DFT results

| Crystal | Symmetry | Method | Single-crystal elastic constant C11 [GPa] | Single-crystal elastic constant C12 [GPa] | Single-crystal elastic constant C13 [GPa] | Single-crystal elastic constant C33 [GPa] | Single-crystal elastic constant C44 [GPa] |
|---|---|---|---|---|---|---|---|
| hexagonal TbAuSn | P6<sub>3</sub>mc | DFT-r2SCAN | 162 | 84.3 | 45.5 | 124 | 55.9 |